zinc-blende InP (F-43m), Ga on P's site, charge +3, spin 1/2, about Cs symmetry, nucleus: P with 4 In at 2.54 to 2.56 Å, 7.23 Å from the atom with the most spin, mean of 2 alike by hybrid DFT (HSE06) (remark: this charge is never the stable one; the isotropic part lacks core polarization) → eigenvalue of A(³¹P) closest to zero 13.1 MHz, median-magnitude eigenvalue of A(³¹P) 13.5 MHz, largest-magnitude eigenvalue of A(³¹P) 31.1 MHz